DFT results

Mo(110) (clean) vs. a-SiO2 (4.1 OH nm⁻²), initial uptake of MoO2Cl2 after the inhibitor methanesulfonic acid (100 Pa; a layer with a one-molecule gap in each cell wherever it stays), precursor at 10 Pa by transition-state theory on optB88-vdW//r2SCAN+rVV10 (no better than guessing on published processes) (remark: r2SCAN+rVV10 missed its lab check on sticking probabilities; first steps on ideal surfaces, not a film's selectivity; one patch of a glass that a learned potential made; the limits are for a further step that takes 1 s or no time; the slab has a lower form; this approach missed its lab check on selectivity; uptake on Mo(110) is rough) => lower bound on the base-10 logarithm of the uptake rate on Mo(110) relative to SiO2 at 250 °C -4.8, upper estimate of log10 of the uptake rate on Mo(110) relative to SiO2 at 250 °C 7.0